Q: What does GGA-PBE give for hexagonal close-packed Re (+3% equibiaxial strain in (10-10))?
A: The density of states within about 0.2 eV of the Fermi level is 0.867 states/eV per atom, the energy relative to the unstrained cell is 52.02 meV/atom and the mean in-plane stress, positive in tension is 17.53 GPa.

In the lab, TaC (fcc, Fm-3m) at ambient pressure shows a resistivity of 30 μΩ cm (pyrolytic deposit).
Q: What does r²SCAN give for rock-salt TaC (space group Fm-3m, cubic) (at p = 12 GPa)?
A: The phonon-limited resistivity at 300 K is 16.2 μΩ cm.

Q: What does GGA-PBEsol give for NiAs-type SnCu (-1% uniaxial deformation along [0001])?
A: The resistivity from phonons at 300 K (in the basal plane) is 4.972 μΩ cm, the resistivity from phonons at 300 K (along c) is 6.644 μΩ cm, the electron-phonon coupling constant λ is 0.322 and the electrons' mean free path at 300 K is 17.15 nm.

As measured, ZnO (P63mc) at ambient pressure has a band gap of 3.2 eV (bulk).
Q: What does HSE06@PBE give for wurtzite ZnO (space group P63mc) (at 6 GPa)?
A: The calculated smallest direct gap is 2.676 eV.